Calculated properties

crystal, case, theory, remark, energy barrier for the surface reaction from the adsorbed initial state [eV]
reaction Ru(cyclo[C(CHCH3)CHCHCHCH])(dmpd)* → Ru(dmpd)* + cyclo[C(CHCH3)CHCHCHCH]* on Ru(0001), "dmpd: 2,4-dimethylpentadienyl", rev-vdW-DF2, "this method missed its lab check; the barrier may be far too high, as the path may not begin at the reactant's lowest pose", 0.76
"loss of one I atom from adsorbed SiI₃ to the Mo(110) surface, leaving SiI₂* and I*", -, RPBE//rev-vdW-DF2, a reactant or product has no intact minimum; further bonds break past the saddle, 0.01